First-principles data

- Cu2AgNi3Ge2 (Pmm2, orthorhombic), lattice parameters set to Ni3AgCu2Sn2 values: MS2 density of states within about 0.2 eV of the Fermi energy 0.813 states/eV per atom
- TiWO4 (Imm2, orthorhombic), biaxially strained by +1.2% in the (001) plane: PBEsol density of states within about 0.2 eV of the Fermi energy 0.293 states/eV per atom, strain energy 3.002 meV atom⁻¹, average of the two in-plane principal stresses (tension taken as positive) 2.437 GPa
- ordered ReS1.5Se0.5 (P3m1, trigonal), lattice parameters set to W2S3Se values: PBE+D3(BJ) density of states within about 0.2 eV of the Fermi energy 0.793 states/eV per atom, near-E_F spin polarization 13.14 %, highest spin moment of any atom 0.273 Bohr magnetons
- silver chromium diselenide (R-3m, rhombohedral): PBE (remark: doubtful) density of states within about 0.2 eV of the Fermi energy 0.100 states/eV per atom, near-E_F spin polarization 90.15 %
- MoHfN2 (P4/mmm, tetragonal): PBEsol density of states within about 0.2 eV of the Fermi energy 0.648 states/eV per atom, mean Fermi velocity ⟨v_F⟩ 4.936 10⁵ m/s
- CsCl-type ruthenium monoaluminide, biaxially strained by -0.5% in the (111) plane: PBEsol density of states within about 0.2 eV of the Fermi energy 0.782 states/eV per atom, mean Fermi velocity ⟨v_F⟩ 5.636 10⁵ m/s, strain energy 0.981 meV atom⁻¹, average of the two in-plane principal stresses (tension taken as positive) -2.268 GPa
- Al2CuCo (P4/mmm, tetragonal): LDA (VWN) density of states within about 0.2 eV of the Fermi energy 0.527 states/eV per atom, mean Fermi velocity ⟨v_F⟩ 4.297 10⁵ m/s, highest spin moment of any atom 0.000 Bohr magnetons
- NbTi4N5 (I4/m, tetragonal), biaxially strained by +1.5% in the (001) plane: PBE density of states within about 0.2 eV of the Fermi energy 0.411 states/eV per atom, strain energy 8.255 meV atom⁻¹, average of the two in-plane principal stresses (tension taken as positive) 8.734 GPa
- NiRu2VSi4 (Pm, monoclinic): WC (remark: doubtful: the average over energy may be far from the value at the Fermi level itself, and can even change the other way) density of states within about 0.2 eV of the Fermi energy 0.645 states/eV per atom
- Ni3Pd2RuSi3 (Amm2, orthorhombic), biaxially strained by +3% in the (001) plane: r²SCAN density of states within about 0.2 eV of the Fermi energy 0.489 states/eV per atom
- FeRuTa2 (P4/mmm, tetragonal): PBE density of states within about 0.2 eV of the Fermi energy 0.680 states/eV per atom, mean Fermi velocity ⟨v_F⟩ 3.688 10⁵ m/s, near-E_F spin polarization 38.04 %, highest spin moment of any atom 1.547 Bohr magnetons
- Ta2W2MoS10, sheet: optB88-vdW density of states within about 0.2 eV of the Fermi energy 0.320 states/eV per atom